{"compound": "Sc3Cu2Zn9", "space_group": "Immm", "method": "r2SCAN meta-GGA", "nearest-neighbour Zn–Zn distance [Å]": 2.46, "nearest-neighbour Cu–Zn distance [Å]": 2.50, "nearest-neighbour Sc–Cu distance [Å]": 2.77, "nearest-neighbour Sc–Zn distance [Å]": 2.92}
{"compound": "PtCu", "space_group": "P4/mmm", "method": "r2SCAN meta-GGA", "nearest-neighbour Pt–Cu distance [Å]": 2.64}
{"compound": "tetragonal La2Pt4AuSn3", "space_group": "P-4m2", "method": "r2SCAN meta-GGA", "nearest-neighbour Pt–Sn distance [Å]": 2.57, "nearest-neighbour Pt–Au distance [Å]": 2.71, "nearest-neighbour La–Pt distance [Å]": 3.41}
{"compound": "orthorhombic La4SnCBi", "space_group": "Cmcm", "method": "r2SCAN meta-GGA", "nearest-neighbour La–C distance [Å]": 2.41, "nearest-neighbour La–Sn distance [Å]": 3.26, "nearest-neighbour La–Bi distance [Å]": 3.44}
{"compound": "Sr2Pt3AuGe4", "space_group": "P-4m2", "method": "r2SCAN meta-GGA", "nearest-neighbour Pt–Ge distance [Å]": 2.51, "nearest-neighbour Au–Ge distance [Å]": 2.60, "nearest-neighbour Sr–Ge distance [Å]": 3.33}
{"compound": "orthorhombic K3PS4", "space_group": "Pnma", "method": "r2SCAN+rVV10", "nearest-neighbour P–S distance [Å]": 2.05, "nearest-neighbour K–S distance [Å]": 3.10}
{"compound": "orthorhombic Ba2GeS4", "space_group": "Ama2", "method": "r2SCAN+rVV10", "nearest-neighbour Ge–S distance [Å]": 2.23, "nearest-neighbour Ba–S distance [Å]": 2.98}
{"compound": "rhombohedral YMoFe", "space_group": "R-3m", "method": "r2SCAN meta-GGA", "nearest-neighbour Fe–Fe distance [Å]": 2.55, "nearest-neighbour Mo–Mo distance [Å]": 2.64, "nearest-neighbour Mo–Fe distance [Å]": 2.79, "nearest-neighbour Y–Fe distance [Å]": 3.09}
{"compound": "orthorhombic CaPbGa4O8", "space_group": "Imm2", "method": "r2SCAN meta-GGA", "nearest-neighbour Ga–O distance [Å]": 1.83, "nearest-neighbour Ca–O distance [Å]": 2.36, "nearest-neighbour Pb–O distance [Å]": 2.41}
{"compound": "trigonal RbAgCeCl6", "space_group": "P-31c", "method": "r2SCAN+rVV10", "nearest-neighbour Ce–Cl distance [Å]": 2.64, "nearest-neighbour Ag–Cl distance [Å]": 2.72, "nearest-neighbour Rb–Cl distance [Å]": 3.23}
{"compound": "Ta6VFe5", "space_group": "Cmmm", "method": "r2SCAN meta-GGA", "nearest-neighbour Ta–Fe distance [Å]": 2.63, "nearest-neighbour Ta–V distance [Å]": 2.68}
{"compound": "trigonal BaCoAtO6", "space_group": "P312", "method": "r2SCAN+U", "nearest-neighbour Co–O distance [Å]": 1.91, "nearest-neighbour At–O distance [Å]": 2.01, "nearest-neighbour Ba–O distance [Å]": 2.68}